Simulation summary

compound  system  method  remark  ⁶⁷Zn quadrupolar coupling constant C_Q [MHz]
amorphous In-Zn oxide (In:Zn = 1:5)  Zn atom (bonded to 4 O; 2.69 Å from the defect) at an O vacancy (charge 0; the missing O was bonded to 1 In and 3 Zn; nearest metals In at 2.1 Å, Zn at 2.2 Å, Zn at 2.5 Å, Zn at 2.7 Å and Zn at 3.1 Å)  LAK on r²SCAN geometries  such values missed their lab check; a learned potential made the glass; it may ionize in a larger cell  -35.4